| Formula | Space group | System | Functional | Remark | Result |
|---|---|---|---|---|---|
| CuZn₂IrO₆ | P2₁/c, no. 14 | (001) slab, outermost layer Zn, subsurface O, from the bulk band edges | HSE06 | - | ionization potential (IP) 6.00 eV |
| baddeleyite-type HfO₂ | - | interstitial O | HSE06 | shallow levels aren't counted | max. stable charge state 2 e; lowest stable charge state -2 e |
| low quartz (SiO₂) | - | complex of a N substitutional on O and a B substitutional on Si | HSE06 | - | M_tot (q = +1) 1 Bohr magnetons; M_tot (q = -1) 1 Bohr magnetons; M_tot (q = -2) 0 Bohr magnetons |
| Ag₂BeGeSe₄ | I-4, no. 82 | Li substitutional on Be, in the growth that favours it most | r2SCAN with HSE06 band edges | - | E_form (E_F at midgap) 0.18 eV |